## CsBiO(SO$_{4}$) [P$\bar{1}$], (010) surface
r²SCAN results
ionization potential: 5.5 eV

## YSn2O3Cl [P4/nmm]
HSE results
computed smallest direct gap: 2.54 eV

## (100) ordered ScSb$_{0.25}$As$_{0.75}$ surface [Pm$\bar{3}$m]
r²SCAN+rVV10 results
surface energy per unit area: 0.8 J m-2

## Ni8Zn8B [I4/mmm]
r²SCAN results
average volume per atom: 12 Å3/atom

## 2H β-GaSe, temperature: 300, carriers: holes, doping: 19
r²SCAN results
AMSET hole mobility along the second-best axis at room temperature: 39 cm2/V·s
fraction of hole scattering due to polar phonons in the pure crystal at room temperature: 86 %
polar optical phonon scattering rate of holes in the pure crystal at room temperature: 35.1 per ps
μ$_{h}$ (p = 10¹⁹ cm⁻³, 300 K, AMSET): 91 cm2/V·s
hole conductivity σ$_{p}$ from AMSET (10¹⁹ holes/cm³, 300 K): 146 S/cm
AMSET best-axis power factor S²σ at optimal hole doping at room temperature: 17.3 μW/(cm K²)

## CaMnGaO$_{4}$ [Pmc2$_{1}$]
r²SCAN+U results
volumetric mass density: 5.14 g/cm^3
energy above the lowest-energy combination of other phases: 53 meV atom⁻¹

## La2ThTe5 [Pnma]
r²SCAN results
compression modulus: 48 GPa

## CsNdSe$_{2}$ [R$\bar{3}$m]
r²SCAN+rVV10 results
E$_{form}$: -2.0 eV atom⁻¹

## Ti$_{2}$CuHg [P4/nmm]
r²SCAN results
average volume per atom: 16 Å3/atom

## BaFeNiCuGe$_{2}$ [P$\bar{6}$m2]
r²SCAN results
computed bandgap: 0.0 eV

## U$_{5}$Si$_{4}$ [P6/mmm]
r²SCAN results
E$_{form}$: -0.3 eV atom⁻¹

## K$_{3}$GdI$_{6}$ [C2]
r²SCAN+rVV10 results
volumetric mass density: 3.69 g/cm^3
energy above the lowest-energy combination of other phases: 38 meV atom⁻¹
cohesive energy of the solid: 3.20 eV atom⁻¹